Calculations on trigonal SrMg₂SbBi (P3m1) with DFT (LDA) yield a calculated band gap of 0.82 eV.
With DD-r2SCANH, we obtain for triclinic TlHSiF₆ (P1) a calculated band gap of 9.41 eV.
With DFT-HSE06, we obtain for tetragonal LiAgAl₂Se₄ (I4̄2m) a calculated band gap of 2.55 eV.
Calculations on InGaAlPAs2 (Cm) with DFT-HSE06 yield a calculated band gap of 1.82 eV.
With r2SCAN+D3(BJ), we obtain for monoclinic Na₂Hf₂O₅ (C2/m) a calculated band gap of 4.07 eV.
With AM05, we obtain for monoclinic LaCuSnS₃ (P2₁/m) a calculated band gap of 1.23 eV.
With DFT-HSE06, we obtain for monoclinic NaNiO₂ (P2₁/c) (+1.5% shear strain between [100] and [010]) a calculated band gap of 2.05 eV.
With DFT-HSE06, we obtain for W2CuGa (Pmmm) a calculated band gap of 0.00 eV.
With DFT-HSE06, we obtain for monoclinic TaNbWAg₃ (Pm) a calculated band gap of 0.00 eV.
With DFT (LDA), we obtain for Cd4ZnS5 (I-4m2) a calculated band gap of 1.29 eV.
With DFT-r2SCAN, we obtain for alpha-AuTi3 (Pm-3m) a calculated band gap of 0.00 eV. Measurements on AuTi3 (A15, Pm-3n) find a band gap of 0 eV (a metal, no gap).
With WC, we obtain for YSc2In2N5 (R-3m) a calculated band gap of 1.25 eV.
With DFT-HSE06, we obtain for monoclinic GeSi₄ (C2/m) a calculated band gap of 1.13 eV. As measured, Si0.8Ge0.2 (alloy, amorphous) has an optical gap of 1.62 eV (film, hydrogenated (a-Si1-xGex:H), glow discharge).
Calculations on cubic AgInC₄N₄ (P4̄3m) (at 3 GPa) with DFT-HSE06 yield a calculated band gap of 5.60 eV.
Calculations on CsO (Cmce) (+0.75% uniaxial strain along [010]) with DD-r2SCANH+SOC yield a calculated band gap of 4.81 eV.
Calculations on SnSi7 (I-42m) (at 4 GPa) with DFT-PBEsol yield a calculated band gap of 0.25 eV.